Simulation summary

Compound & Symmetry & System & Method & Remark & Surface energy γ [J/m^2] \\
\hline
IrCuZnGa & I-4m2 & (100) slab, 9.5 Å film & vdW-DF-C09 & doubtful: it includes the strain energy of another functional's geometry & 2.1 \\
RuPt8 & I4/mmm & (110) surface, 5.9 Å film & DFT-PBEsol & - & 2.1 \\
Ti5PdSb2 & I4/mcm & (101) surface, 11.5 Å film & SevenNet-l3i5 (machine-learned potential) & - & 1.2 \\
Fe2Pt2PdNi & Cm & (010) slab, 7.6 Å film & EAM (force field) & - & 2.3 \\
Hf2Se3 & C2/c & (010) surface, 22.3 Å film & PET-OMat-S (machine-learned potential) & - & 0.5 \\
Ag2CuAl2 & R3m & (11-20) slab, 7.1 Å film & EAM (force field) & - & 1.2 \\
MgZn2S2Se & Imm2 & (100) slab, 9.7 Å film & PET-OMat-S (machine-learned potential) & - & 0.4 \\
V4AuCuC2 & P-6m2 & (11-20) surface, 5.8 Å film & DFT-PBEsol & - & 2.8 \\
Ca3YZr2N6 & C2/m & (010) slab, 5.0 Å film & DFT-r2SCAN & - & 2.5 \\
TiCoAl2 & R3m & (11-20) slab, 4.3 Å film & DFT-PBEsol & - & 1.6 \\
MgZr3Co2 & P4/mmm & (101) slab, 5.9 Å film & PET-OMat-S (machine-learned potential) & - & 1.4 \\
Mg5CdS6 & C2/m & (010) slab, 16.6 Å film & DFT-r2SCAN & - & 1.0 \\
BaInGe & P3m1 & (11-20) slab, 9.1 Å film & DFT-PBEsol & - & 0.7 \\
δ′-dititanium nitride & - & (101) slab, 3.7 Å film & DFT (LDA) & doubtful: it includes the strain energy of another functional's geometry & 2.8 \\
ordered HgSe0.4Te0.6 & I-4m2 & (100) slab, 4.5 Å film & PET-MAD-S 1.6 (machine-learned potential) & - & 0.2 \\
Pd4Ni5 & I4/mmm & (110) slab, 11.0 Å film & PET-OMat-S (machine-learned potential) & - & 1.6 \\
ordered W0.8Mo0.2 & I4/m & (100) slab, 7.0 Å film & PET-OMAD-S (machine-learned potential) & - & 3.8 \\
Co2Pt & I4/mmm & (110) slab, 5.6 Å film & HISS & doubtful: it includes the strain energy of another functional's geometry & 1.5 \\
NbFeNiGa & I-4m2 & (100) slab, 5.8 Å film & DFT-PBEsol & - & 2.5 \\
SrLaGaO4 (strontium lanthanum gallate) & I4mm & (100) slab, 9.6 Å film & HSE12 & doubtful: it includes the strain energy of another functional's geometry & 1.2 \\
SrPd2Al & Pmmn & (100) slab, 8.6 Å film & DFT-r2SCAN & - & 1.1 \\
MgCu2Zn4 & I4/mmm & (100) slab, 9.5 Å film & r²SCAN+D4 & - & 1.4 \\
ZnBr2 (zinc(II) bromide) & I-42d & (110) slab, 8.2 Å film & DFT (LDA) & doubtful: it includes the strain energy of another functional's geometry & 0.4 \\
LaNiIn & P-62m & (10-10) slab, 6.4 Å film & DFT-HSE06 & doubtful: it includes the strain energy of another functional's geometry & 1.1 \\
CdGa4Sb4S & R3m & (11-20) slab, 6.4 Å film & DFT-r2SCAN & - & 0.5 \\
Ti2Sn & P63/mmc & (10-10) surface, 12.2 Å film & DFT-PBEsol & - & 1.9 \\
GeSiCSn & Pmm2 & (100) surface, 16.2 Å film & MS1 & doubtful: it includes the strain energy of another functional's geometry & 0.6 \\
Ca2AgAuAs2 & P-6m2 & (11-20) slab, 4.4 Å film & r²SCAN+SOC & doubtful: it includes the strain energy of another functional's geometry & 0.9 \\
ErAuSn & P6_3mc & (10-10) slab, 4.0 Å film & DFT-PBEsol & - & 1.1 \\
ordered In0.25Al0.75P & Cm & (010) slab, 3.9 Å film & mBEEF & doubtful: it includes the strain energy of another functional's geometry & 0.6 \\
In4GaTe3Se2 & R3m & (010) surface, 4.2 Å film & PET-MAD-S 1.6 (machine-learned potential) & - & 0.2 \\
MgNi2Ga & P4/mmm & (110) slab, 8.3 Å film & r²SCAN+rVV10 & - & 1.4 \\